As measured, FePt (L1_0, P4/mmm) has a saturation magnetisation of 1.445 T (298 K). At the r2SCAN meta-GGA level, FePt (No. 51) shows a magnetization of 1.51 T and a degree of spin polarisation at the Fermi energy of -51 %.
At the r2SCAN meta-GGA level, Fe3Co2Ir (No. 65) shows a magnetization of 2.22 T and a degree of spin polarisation at the Fermi energy of -55 %.
According to r2SCAN+U, SrLaNiO4 (No. 107) has a magnetization of 0.13 T and a degree of spin polarisation at the Fermi energy of 100 %.
At the r2SCAN meta-GGA level, Ta2V3W6 (No. 12) shows a magnetization of 0.051 T and a degree of spin polarisation at the Fermi energy of -10 %.
According to r2SCAN meta-GGA, Ba4SrIn2 (No. 166) has a magnetization of 0.022 T and a degree of spin polarisation at the Fermi energy of 21 %.
At the r2SCAN meta-GGA level, URuSb (No. 189) shows a magnetization of 0.41 T and a degree of spin polarisation at the Fermi energy of 70 %.
According to r2SCAN meta-GGA, FePt5 (No. 65) has a magnetization of 0.68 T and a degree of spin polarisation at the Fermi energy of -13 %.
At the r2SCAN meta-GGA level, Zr5FeBi2 (No. 55) shows a magnetization of 0.016 T and a degree of spin polarisation at the Fermi energy of -14 %.
According to r2SCAN+rVV10, Tl2AgU2S6 (No. 12) has a magnetization of 0.12 T.
According to r2SCAN meta-GGA, La3NiAu (No. 12) has a magnetization of 0.048 T and a degree of spin polarisation at the Fermi energy of -3 %.
According to r2SCAN meta-GGA, Ti6PtSn (No. 200) has a magnetization of 0.041 T and a degree of spin polarisation at the Fermi energy of -5 %.
According to r2SCAN meta-GGA, NiPd (Pmma) has a magnetization of 0.53 T and a degree of spin polarisation at the Fermi energy of -76 %.
At the r2SCAN+U level, Ca2PbCuF8 (No. 2) shows a magnetization of 0.069 T.
According to r2SCAN meta-GGA, GdNi4RhH7 (No. 216) has a magnetization of 0.70 T and a degree of spin polarisation at the Fermi energy of 64 %.
According to r2SCAN meta-GGA, Ni2RhPd (P4/mmm) has a magnetization of 0.70 T and a degree of spin polarisation at the Fermi energy of -62 %.
According to r2SCAN+U+rVV10, KCaVCl6 (No. 163) has a magnetization of 0.092 T.
According to r2SCAN+U, FePaOsO6 (No. 15) has a magnetization of 0.10 T.
At the r2SCAN meta-GGA level, Fe2Co5Si (No. 55) shows a magnetization of 1.75 T and a degree of spin polarisation at the Fermi energy of -36 %.
At the r2SCAN+rVV10 level, Tl2AgCrS4 (C2/c) shows a magnetization of 0.059 T and a degree of spin polarisation at the Fermi energy of 100 %.
At the r2SCAN+rVV10 level, EuYAuTe3 (No. 63) shows a magnetization of 0.46 T.
According to r2SCAN meta-GGA, YMg7 (Fm-3m) has a magnetization of 0.11 T and a degree of spin polarisation at the Fermi energy of -15 %.
At the r2SCAN meta-GGA level, NaLi2SiF8 (No. 10) shows a magnetization of 0.091 T.
According to r2SCAN+U+rVV10, Tl2VBr6 (No. 12) has a magnetization of 0.044 T.
According to r2SCAN meta-GGA, henmilite Ca2Cu[B(OH)4]2(OH)4 (No. 2) has a magnetization of 0.049 T.
At the r2SCAN meta-GGA level, BaScPuO6 (No. 163) shows a magnetization of 0.078 T.
At the r2SCAN meta-GGA level, K2PbCuF8 (No. 2) shows a magnetization of 0.057 T.
According to r2SCAN+rVV10, Cs2LiCrS4 (No. 70) has a magnetization of 0.050 T and a degree of spin polarisation at the Fermi energy of 100 %.
According to r2SCAN+U, YCr2MoO6 (No. 146) has a magnetization of 0.31 T.
At the r2SCAN meta-GGA level, ScMnCo (Imma) shows a magnetization of 0.94 T and a degree of spin polarisation at the Fermi energy of -26 %.
At the r2SCAN+U level, Ba2UPuO6 (No. 87) shows a magnetization of 0.41 T.
At the r2SCAN+U level, CoRhF6 (No. 5) shows a magnetization of 0.50 T.
At the r2SCAN+U level, Ag3Ni3TeO8 (No. 12) shows a magnetization of 0.079 T and a degree of spin polarisation at the Fermi energy of 37 %.